When Mg3Ni2Pd in P4/mmm, tetragonal is calculated with DFT (r2SCAN), the closest Mg–Ni contact distance is 2.62 Å and the closest Mg–Pd contact distance is 2.71 Å.
When CaMg14Hf in P4/mmm, tetragonal is calculated with DFT (r2SCAN), the Hf 5d electron count per atom (filled states) is 4.0 and the centroid of the occupied Hf 5d PDOS (E_F = 0) is -1.16 eV.
We ran DFT (r2SCAN) on SrAuZn2Si in Imm2 and found that its volume-normalised absorption cross-section of a small spherical particle in water over 400–700 nm is 19 μm²/μm³ and its volume-normalised absorption cross-section of a small spherical particle in water over 700–1350 nm is 6.5 μm²/μm³.
When CsAgSe in Cmcm, orthorhombic is calculated with r2SCAN+SOC, the spin splitting ΔE_VB is 0.00 meV, the valence-band spin-splitting strength α_v is 0.00 eV Å, the conduction band spin-splitting energy is 0.00 meV and the conduction band spin splitting parameter α_c is 0.00 eV Å.
When MgAl2Se4 in P-42m is calculated with r2SCAN+rVV10, the electron density-of-states effective mass is 0.26 m_e, the effective conduction band density of states (300 K) is 3.3e+18 cm⁻³, the splitting between the lowest and second-lowest conduction bands is 0.14 eV, the m_h is 1.3 m_e, the density of states effective mass of holes is 5.2 m_e and the effective DOS N_v (T = 300 K) is 3e+20 cm⁻³.
When C12H10N2O5 in P-1, triclinic is calculated with r2SCAN+rVV10, the m*_h,b is 25 m_e.
We ran DFT (r2SCAN) on LiAcZr2N4 in Cmcm, orthorhombic and found that its c-axis hole effective mass is 0.51 m_e, its a-axis hole effective mass is 1.9 m_e and its m*_h,b is 6.0 m_e.
We ran DFT (r2SCAN) on Ba4GeBi in C2/c, monoclinic and found that its mean Ba Bader volume is 40.4 Å^3, its mean Ge Bader volume is 45.1 Å^3 and its mean Bi Bader volume is 66.5 Å^3.